According to r2SCAN on r2SCAN+rVV10 geometries, a surface Ge atom (bonded to 2 Ge, and to 2 O of the adsorbate; 0.7 Å below the adsorbate-free surface's top heavy atom; one of 2 alike) beside reacted O2 (split into 2 × O (on Ge)) on bare (100)-oriented germanium surface with asymmetric dimers in a primitive (2×2) pattern (0.78 nm⁻² coverage) (remark: other products may be lower) has an atoms-in-molecules (AIM) charge on Ge in the ground state of 0.96 e, a Q_Bader of Ge (final state, incl. core-hole charge) of 0.94 e and a spread of the Ge 3d5/2 initial-state shifts across like atoms (highest minus lowest) of 0.10 eV.